DFT results

1. bare Si(100) slab with p(2×2) dimer buckling, C atom (in C2H6N; bonded to 3 H and N; one of 2 alike) of reacted SiH(NMe2)3 (split into C4H13N2Si (on Si) and C2H6N (on Si)), surface coverage 0.85 nm⁻²: HSE06 ΔSCF on r2SCAN+rVV10 geometries (remark: its lab check passed, but had no case like this; other products may be lower) E$_{B}$(C 1s) (adsorbate-free surface E$_{vac}$ = 0, calibrated to one experimental line) 290.68 eV
2. PdBa$_{2}$P$_{3}$ (space group P2$_{1}$/c), crystal structure from r²SCAN, cell edges a, b, c in order of increasing length: r2SCAN (remark: without dispersion, so weakly bound layers or chains may lie too far apart) Fermi velocity averaged over the Fermi surface 3.19 ×10⁵ m/s
3. amorphous InGaZnO$_{4}$ generated with a cooling rate of 270 K/ps, O atom (bonded to 2 In and 2 Ga at 1.89 to 2.23 Å), pristine, quenched model 3: r2SCAN with semicore states (remark: such values missed their lab check; a learned potential made the glass) ¹⁷O quadrupolar coupling constant C_Q -2.01 MHz
4. H$_{2}$(ads) on Ir(111): optB88-vdW//rev-vdW-DF2 (remark: the same calculation in rev-vdW-DF2 missed its lab check) binding energy to the surface (negative if bound) -0.06 eV